Computed values

Formula & Functional & Remark & Log10 of the backward rate constant in s⁻¹ (300 °C, per site at unit coverages) \\
\hline
the reaction TiCpCl3* + SiI3* → TiCpCl2* + SiClI3* on Si-terminated C49-TiSi2(021) (axes a < c < b) & harmonic transition-state theory on r2SCAN+rVV10//rev-vdW-DF2 & the same calculation in rev-vdW-DF2 missed its lab check on barriers; the surface itself rearranges; only an estimate, as no saddle converged; further bonds break past the saddle & 5.6 \\